Calculated properties

crystal & case & theory & remark & Arrhenius-form activation energy for release of the gaseous product from the surface at 250 °C [eV] & lg(k$_{des}$/s⁻¹) for gaseous product desorption, T = 250 °C \\
\hline
monoclinic HfO$_2$($\bar{1}$11) chlorinated to 2.3 Cl/nm² at terminal sites and 6.9 Cl/nm² at bridging sites & reaction Cl* + Hf(NEtMe)4 → NEtMe* + HfCl(NEtMe)3 (Hf(NEtMe)4 = tetrakis(ethylmethylamido)hafnium), lateral cell area 1.31 nm², under 10 Pa of gas & transition-state theory on HSE06-D3(BJ)//r2SCAN+rVV10 & not checked against measurements; includes the strain of a crowded layer & 0.88 & 8.9 \\